Computed values

r²SCAN on HSE06 geometries gives a defect pair of a Ti substitutional on Hf and an O monovacancy (Ti_Hf–V_O) in HfO₂ (Pca2₁) (charge -2, spin 1, on the O site with 4 Hf at a mean 2.18 Å, about C1 symmetry, nucleus: Hf with 7 O at 2.05 to 2.23 Å, 3.5 Å from the atom with the most spin) (remark: hardly checked against measurements for such a metal; the electron may be partly the host's own; the isotropic part lacks core polarization) an isotropic ¹⁷⁷Hf hyperfine coupling a of 5.40 MHz and an axial ¹⁷⁷Hf hyperfine coupling b (A∥ = a + 2b) of -0.17 MHz.